Calculated properties

With rev-vdW-DF2, we obtain for the band of the O-C stretch of CH3 bonded to O (mixed with the bend of CH bonded to two C and Hf; 2 modes per cell) at the reacting site after the step O-H* + Hf(MeCp)2Me(OMe) → O-Hf(MeCp)2(OMe)* + CH4 on α-cristobalite SiO$_2$(101) slab bearing 4.9 single silanols (≡Si-OH) per square nanometer of surface (1.6 nm² supercell) (remark: not checked against measurements; the product may have lower forms) an integrated IR absorption intensity per cell, polarised along the surface normal of 57 km/mol.
Calculations on adsorbed SiF$_2$I on the Mo–Si-terminated t-MoSi$_2$(110) surface (t = tetragonal) with rev-vdW-DF2 yield a q$_{ads}$ (Bader) of -0.42 e, a change in work function due to adsorption of one adsorbate per 1.25 nm² of 0.62 eV and a top harmonic vibrational frequency of the adsorbed species of 833 cm-1.
With PBEsol ΔSCF on r2SCAN+rVV10 geometries, we obtain for a Mo atom (in F4HMoO; bonded to 4 F and O, and to 2 O of the surface) of the adsorbed product of the step O-MoF5* + H2O → O-MoF4(OH)* + HF (earlier: MoF6 binds at O-H and loses F as HF) on amorphous InGaZnO$_4$ bearing 6.9 OH groups per square nanometer (θ = 0.86 nm⁻²) (remark: not checked against measurements; one small patch, and a learned potential made the glass; the surface is metastable, as it has a lower form; the product may have lower forms; less sure, as electrons probably drifted into a level that the hole pulls down; less sure for a transition metal in a compound) a shift in Mo 3d5/2 core ionisation energy relative to molybdenum attached to 6 F in MoF$_6$ gas of -4.71 eV.
Calculations on a C atom (in C4H10AlO; bonded to H, O and 2 C) of the adsorbed product of the step O-H* + AlMe2(OiPr) → O-AlMe(OiPr)* + CH4 on hydroxylated (0001) surface of wurtzite ZnO with 5.6 bridging OH groups per nm² (θ = 0.92 nm⁻²) with PBEsol ΔSCF on r2SCAN+rVV10 geometries (remark: its lab check passed, but had no case like this; the slab has an unscreened polarization field; the slab's own field lowers the top's lines by roughly 0.2 eV against the substrate's; the product may have lower forms) yield a C 1s binding energy (referenced to the vacuum level of the adsorbate-free surface, calibrated to one measured line) of 289.83 eV.
With r2SCAN+rVV10, we obtain for the band of the symmetric N-H stretch of weakly hydrogen-bonded NH2 bonded to Si (2 modes per cell) at the reacting site after the step N-H* + HfI4 → N-HfI3* + HI on β-Si$_3$N$_4$(0001) surface terminated with 6.0 NH$_2$ and 6.0 NH per nm² (1.5 nm² supercell) (remark: such values missed their lab check in r2SCAN+rVV10; the product may have lower forms) a harmonic wavenumber of the lowest mode in the band of 3456 cm-1 and an ω$_{harm}$ (highest mode of the band) of 3475 cm-1.
With PBEsol ΔSCF on r2SCAN+rVV10 geometries, we obtain for a surface Ti atom (bonded to 6 O; 1.5 Å below the adsorbate-free surface's top heavy atom) beside intact adsorbed SiHCl3 on anatase TiO$_2$(001) hydroxylated to 4.7 terminal OH groups/nm² (θ = 0.78 nm⁻²) (remark: its lab check passed, but had no case like this; the real surface's full reconstruction is left out; its calibration, in a metal, may not carry over; less sure for a transition metal in a compound) a Ti 2p3/2 binding energy (referenced to the vacuum level of the adsorbate-free surface, calibrated to one measured line) of 462.89 eV.
With PBEsol on HSE06 geometries, we obtain for an O vacancy (charge 0; 2.2 Å into the amorphous SiO2 from the Si/SiO2 interface at the channel's upper face; nearest its centre are Si at 1.2 Å, Si at 1.4 Å and O at 2.2 Å) in a stack of Si(001)/SiO$_2$/ZrO$_2$ stack (remark: atoms' shifts narrowly missed their lab check; one small model of the interface) a defect-induced O 1s BE shift in the initial-state approximation (one atom, 2.8 Å from the defect center) of -0.04 eV, a defect-induced ΔE$_B$(Si 2p) (initial state, averaged over 2 atoms 3.4 Å from the defect center) of -0.03 eV, a defect-induced Si 2p BE shift in the initial-state approximation (one atom, 3.5 Å from the defect center) of 0.06 eV, a defect-induced O 1s BE shift in the initial-state approximation (one atom, 3.7 Å from the defect center) of -0.01 eV, a defect-induced ΔE$_B$(O 1s) (initial state, averaged over 2 atoms 3.8 Å from the defect center) of -0.04 eV and a defect-induced ΔE$_B$(Si 2p) (initial state, averaged over 2 atoms 3.8 Å from the defect center) of 0.07 eV.
Calculations on SiH$_2$OC(CH$_3$)(CHC(CH$_3$)(O))* on Rh(100) with rev-vdW-DF2 (remark: this method missed its lab check; some starts fell apart, so it may be short-lived) yield a formation energy w.r.t. CH$_4$(g) + H$_2$O(g) + SiH$_4$(g) + H$_2$(g) of 1.98 eV.
Calculations on the gas-phase ion-pair formation e⁻ + ZnMe(NMe2) → ZnMe⁻ + NMe2⁺ (rearranged) + e⁻ with CCSD(T)//ωB97X-D3(BJ) (remark: not checked against measurements) yield a reaction threshold energy from thermochemistry at 0 K of 8.07 eV.
Calculations on an ordered monolayer of the phosphonic acid C10H6F17O3P (R-PO(OH)2 → RPO3H* + H*, R = 1H,1H,2H,2H-perfluorodecyl, H* on a surface anion) on bare β-Ga2O3(010) (1.46 molecules per nm², 1 per cell) with rev-vdW-DF2 (remark: not checked against measurements; the uncoated surface has a lower, rebuilt form; protons moved, so the layer isn't quite the equation's product) yield a per-molecule reaction energy ΔE$_r$ (from the uncoated surface and gaseous reactant, ΔE$_r$ < 0 favorable) of -4.86 eV and a reaction energy per unit area relative to the uncoated surface and gas-phase molecules (negative = favorable) of -7.1 eV/nm².
With binary-encounter-Bethe (BEB) theory on G0W0 levels//ωB97X-D3(BJ), we obtain for gaseous NiCl2(NCMe) (name: (acetonitrile)dichloronickel) (remark: not checked against measurements) a total ionization cross section at an incident electron energy of 70 eV of 16.0 Å², a total ionization cross section at an incident electron energy of 100 eV of 15.9 Å², a total ionization cross section at an incident electron energy of 200 eV of 13.3 Å², a total ionization cross section at an incident electron energy of 500 eV of 8.23 Å² and a total ionization cross section at an incident electron energy of 1000 eV of 5.13 Å².
Calculations on vanadium incorporated on the aluminum sublattice in 2H-AlN (charge +1, spin 1/2, about Cs symmetry, nucleus: Al with 4 N at 1.87 to 1.92 Å, 3.15 Å from the atom with the most spin, mean of 2 alike) with r2SCAN on HSE06 geometries (remark: sensitive to the k-mesh) yield a ²⁷Al quadrupolar coupling constant of 3.51 MHz and a spin-up minus spin-down electron count in the atom's Voronoi cell of 0.005 electrons.
Calculations on the magnesium–vacancy complex (Mg$_{\mathrm{Ga}}$–v$_{\mathrm{P}}$) in zinc-blende GaP (charge +1, spin 1/2, about C3v symmetry, nucleus: P with 4 Ga at 2.36 to 2.37 Å, 5.78 Å from the atom with the most spin, mean of 3 alike) with PBEsol on HSE06 geometries (remark: this charge is never the stable one; the isotropic part lacks core polarization; in a test radical the isotropic part was over 25% off the all-electron value) yield a ³¹P Fermi contact hyperfine constant of 8.98 MHz and an axial hyperfine parameter b of phosphorus-31 (with A∥ = a + 2b) of 3.37 MHz.
With rev-vdW-DF2, we obtain for NH$_3$* + F* → NH$_2$* + HF* on CoSi$_2$(110) (Co/Si termination) a nitrogen-hydrogen distance in the activated complex (bond being broken) of 1.91 Å, a H–F distance in the transition state, forming bond of 0.96 Å, a ν$_{imag}$ of the transition state (magnitude, slab frozen) of 243 cm-1, a q$_{ads}$(TS), net Bader charge of -0.74 e and a ZPVE correction to the forward barrier height of -0.10 eV.
Calculations on an O atom (bonded to C; one of 4 alike) of intact adsorbed Mo(CO)6 on adsorbate-free Cu(100) (θ = 0.99 nm⁻²) with RPBE ΔSCF on r2SCAN+rVV10 geometries (remark: its lab check passed, but had no case like this; at best metastable, as a reacted form is lower) yield a BE(O 1s) relative to the Fermi edge with single-line experimental calibration of 532.66 eV.
Calculations on the magnesium–nitrogen complex (Mg$_{\mathrm{Al}}$–N$_{\mathrm{O}}$) in sapphire (Al$_2$O$_3$) (ground-state configuration in each charge state) with r²SCAN (remark: not checked against measurements) yield an Ω$_{rel}$ at q = 0 of 7.0 Å^3.